Simulation summary

NiNb2Se6 (No. 12) | rVV10 | ΔHf -0.63 eV per atom
NiLi2CuO4 (No. 10) | vdW-DF | magnetization M 0.31 Bohr magnetons per atom
Bi6S2Te7 (No. 12) | HSE06+D3(BJ) | calculated smallest direct gap 0.791 eV
C8H12N4 (P-1), +1.2% uniaxial strain along [001] | SCAN0 | calculated energy gap 5.87 eV
Al6Ge5 (R-3c) | r²SCAN | elastic stiffness constant C13 35.12 GPa | elastic stiffness constant C33 178.0 GPa | elastic stiffness constant C44 42.78 GPa | Poisson's ratio (Voigt–Reuss–Hill average) 0.227 | longitudinal sound speed in the polycrystalline material 5.991 km/s | vt (polycrystal) 3.560 km/s
SrCaNI (No. 186) | r²SCAN | ΔHf -1.41 eV per atom
ZrNi2Si5 (No. 139) | AM05 (remark: doubtful: it includes the strain energy of another functional's geometry) | ΔHf -0.36 eV per atom
AuIn2 (Fm-3m), +5.4% shear strain between [001] and [110] | OFR2 | shear stress σs 1.469 GPa
Ru5Co3 (No. 229) | PET-OMat-S (machine-learned potential) | ΔHf 0.43 eV per atom
Sc3Ti5N8 (No. 166), +1% uniaxial strain parallel to [1-100] | GGA-PBEsol | calculated energy gap 0.00 eV
SrMgSb (No. 139) | vdW-DF-cx (remark: doubtful: it includes the strain energy of another functional's geometry) | ΔHf -0.84 eV per atom
ZnSe (No. 217) | evGW0@r2SCAN | calculated smallest direct gap 3.257 eV | median optical transition energy 6.966 eV; vs experiment: ZnSe (F-43m): band gap 2.7 eV (p-type)
Hf2IrSi2 (P4/mbm) | MS-B86bl | near-Fermi-level density of states (DOS, window half-width ≈ 0.2 eV) 0.401 states/eV per atom
Ba2Sr2Se3Te (No. 139), P = 4 GPa | GGA-PBEsol | me* 0.33 m_e
MgBe3Se4 (P-43m) | HSE | calculated smallest direct gap 3.634 eV | directionally averaged hole effective mass (harmonic mean) 0.433 m_e
Zr4GaSi (No. 97) | HSE | near-Fermi-level density of states (DOS, window half-width ≈ 0.2 eV) 0.585 states/eV per atom | shear modulus (VRH average) 82.85 GPa | Young's modulus (Voigt–Reuss–Hill average) 202.6 GPa | elastic stiffness constant C11 205.9 GPa | elastic stiffness constant C12 65.55 GPa | elastic stiffness constant C13 79.20 GPa